Computed values

crystal & symmetry & case & method & remark & lowest optical phonon at the zone centre (negative if imaginary) [cm⁻¹] \\
\hline
PbCdSSe & Pmm2 & - & PET-OMat-S (machine-learned potential) & - & 31.71 \\
tetragonal Al$_2$NiRu & P4/mmm, no. 123 & under biaxial strain of +1.6% in the (001) plane, other dimensions fixed & MACE-MPA-0 (machine-learned potential) & - & 138.8 \\
hexagonal MoWS$_2$Se$_2$ & P-6m2, no. 187 & - & PET-OMAD-S+D3(BJ) (machine-learned potential) & - & 33.61 \\
cubic WO$_3$ & Pm-3m, no. 221 & -0.8% (110) biaxial strain & LDA & doubtful & -321.9 \\
orthorhombic MoTiN$_2$ & Pmm2, no. 25 & - & LDA & - & 264.5 \\
hexagonal B$_4$N$_3$P & P-6m2, no. 187 & - & LDA & - & -489.8 \\
trigonal GaInPSb & P3m1, no. 156 & - & PET-OMAD-S+D3(BJ) (machine-learned potential) & - & 40.22 \\
zinc-blende CuCl & F-43m & -1.5% biaxial strain in the (110) plane & PBE+D3(BJ) & - & 161.1 \\